Calculated properties

When Zr4WGe3 in I4/mcm is calculated with r2SCAN, the unit-cell parameter a is 10.54 angstrom, the c-axis lattice parameter is 5.313 angstrom, the density is 8.626 g/cm3 and the mean nearest-neighbor separation is 2.732 angstrom.
We ran r2SCAN on tetragonal W8Pt in I4/mmm, No. 139 and found that its density is 19.23 g/cm3, its mean nearest-neighbor separation is 2.717 angstrom, its unit-cell parameter a is 9.444 angstrom, its c-axis lattice parameter is 3.226 angstrom and its average distance from the W site to its first coordination shell is 2.860 angstrom.
When tetragonal Ba2CoNi3P8 in P-4m2, No. 115 is calculated with HSE06, the density of states within about 0.4 eV of the Fermi energy is 0.316 states/eV per atom.
When monoclinic V3GaO8 in Cm, No. 8 (no spin) is calculated with SCAN, the calculated energy band gap is 0.00 eV.